Computed values

## surface-bound AlF2 on aluminum-terminated RuAl(100)
rev-vdW-DF2 results
shortest Al(adsorbate)–Al(surface) bond length: 2.94 Å
shortest F-Al distance (adsorbate F, surface Al): 1.86 Å
Al-F bond length of the adsorbed species: 1.90 Å

## AlH3(N(CH3)3) adsorbed on Al/Sc-terminated Al3Sc(111) precovered with 16.4 Al per nm², slab cell with a surface area of 1.16 nm²
rev-vdW-DF2 results
remark: the surface itself rearranges
shortest Al(adsorbate)–Al(surface) bond length: 2.77 Å
shortest H-Al distance (adsorbate H, surface Al): 1.69 Å
Al-N bond length of the adsorbed species: 2.11 Å
C-N bond length of the adsorbed species: 1.49 Å
largest Al-H bond length inside the adsorbate: 1.89 Å

## Al(N(CH3)2) adsorbed on Al-terminated Al3Ta(110)
rev-vdW-DF2 results
shortest Al(adsorbate)–Al(surface) bond length: 2.49 Å
shortest Al-Ta distance (adsorbate Al, surface Ta): 2.62 Å
shortest N-Al distance (adsorbate N, surface Al): 2.11 Å
Al-N bond length of the adsorbed species: 1.96 Å
C-N bond length of the adsorbed species: 1.48 Å

## Al(dmap) adsorbed on Al-terminated θ-CuAl2(001) precovered with 10.9 O per nm², 1.46 nm² cell, dmap: 1-dimethylamino-2-propoxide
rev-vdW-DF2 results
remark: the surface itself rearranges; the layer rearranges into a lower form than its reference; the layer has a lower arrangement that the search missed; may include a further rebuilding of the surface
shortest Al(adsorbate)–Al(surface) bond length: 2.63 Å
shortest O-Al distance (adsorbate O, surface Al): 1.93 Å
r_max(C–C), adsorbate-internal bonds: 1.53 Å
Al-O bond length of the adsorbed species: 1.86 Å
C-O bond length of the adsorbed species: 1.43 Å
Al-N bond length of the adsorbed species: 2.07 Å

## Al(N(CH3)2)Cl2 bound to the Al termination of γ-TiAl(110)
rev-vdW-DF2 results
shortest Al(adsorbate)–Al(surface) bond length: 2.77 Å
shortest Al-Ti distance (adsorbate Al, surface Ti): 2.79 Å
shortest N-Al distance (adsorbate N, surface Al): 2.00 Å
shortest Cl-Al distance (adsorbate Cl, surface Al): 2.38 Å
Al-N bond length of the adsorbed species: 1.99 Å
C-N bond length of the adsorbed species: 1.48 Å

## surface-bound AlH3F on aluminum-terminated Al3Ti(110)
rev-vdW-DF2 results
remark: some starts fell apart, so it may be short-lived
shortest Al(adsorbate)–Al(surface) bond length: 2.61 Å
shortest Al-Ti distance (adsorbate Al, surface Ti): 2.81 Å
shortest F-Al distance (adsorbate F, surface Al): 1.88 Å
shortest H-Al distance (adsorbate H, surface Al): 1.74 Å
shortest H-Ti distance (adsorbate H, surface Ti): 1.85 Å
Al-F bond length of the adsorbed species: 1.86 Å

## adsorbed AlCl3 on NiAl(110) (mixed Al/Ni termination, Al precoverage 12.8 nm⁻²), slab cell with a surface area of 0.94 nm²
rev-vdW-DF2 results
shortest Al(adsorbate)–Al(surface) bond length: 2.59 Å
shortest Cl-Al distance (adsorbate Cl, surface Al): 2.39 Å
largest Al-Cl bond length inside the adsorbate: 2.29 Å